First-principles data

We ran WC on ZrTi (C2/m, monoclinic) (remark: doubtful: it includes the strain energy of another functional's geometry) and found that its alloy formation energy referenced to the P63/mmc phases of zirconium and titanium is 56.00 meV per atom.